ZnSe [F-43m, no. 216], stretched along [111], otherwise unconstrained
functional: RPBE
remark: not checked against measurements
engineering tensile strain at peak stress: 11.2 %

Mo3Al [Pm-3n, no. 223], structure type Cr3Si, tensile axis ∥ [110], other σ_ij = 0
functional: RPBE
remark: not checked against measurements
engineering tensile strain at peak stress: 22.5 %

Ag3Sn [Pmmn, no. 59], D0a, b < c < a, uniaxial tension along [001], other stresses relaxed
functional: RPBE
remark: not checked against measurements; in r2SCAN an instability sets in before the peak
engineering tensile strain at peak stress: 22.5 %

SnS2 [P-3m1, no. 164], 1T polytype, uniaxial tension along [2-1-10], all other stress components relaxed
functional: r2SCAN+rVV10
remark: not checked against measurements; in r2SCAN+rVV10 an instability sets in before the peak
engineering tensile strain at peak stress: 30 %

GaSb [F-43m, no. 216], stretched along [110], otherwise unconstrained
functional: DFT (r2SCAN)
remark: not checked against measurements
engineering tensile strain at peak stress: 22.5 %

Ge3N4 [P63/m, no. 176], β-Si3N4 type, [0001] tension, other stress components relaxed
functional: RPBE
remark: not checked against measurements
engineering tensile strain at peak stress: 22.5 %

TiSi2 [P6222, no. 180], C40 structure, uniaxial tension along [10-10], all other stress components relaxed
functional: RPBE
remark: not checked against measurements
engineering tensile strain at peak stress: 13.6 %

CeO2 [Fm-3m, no. 225], CaF2-type, under uniaxial tensile stress along [100]
functional: RPBE
remark: not checked against measurements; in r2SCAN an instability sets in before the peak
engineering tensile strain at peak stress: 45 %

MoS2 [P63/mmc], 2H polytype, in tension along [0001], other stresses relaxed
functional: rev-vdW-DF2
remark: not checked against measurements
engineering tensile strain at peak stress: 10 %

Ti2AlN [P63/mmc, no. 194], MAX phase, tensile loading along [2-1-10] under uniaxial-stress conditions
functional: DFT (r2SCAN)
remark: not checked against measurements; in r2SCAN an instability sets in before the peak
engineering tensile strain at peak stress: 25 %

Al3Sc [Pm-3m], L12 structure, in tension along [210], other stresses relaxed
functional: RPBE
remark: not checked against measurements
engineering tensile strain at peak stress: 17.5 %

VAl3 [I4/mmm, no. 139], D022 structure, [110] tensile loading, all other stress components relaxed to zero
functional: DFT (r2SCAN)
remark: not checked against measurements
engineering tensile strain at peak stress: 17.5 %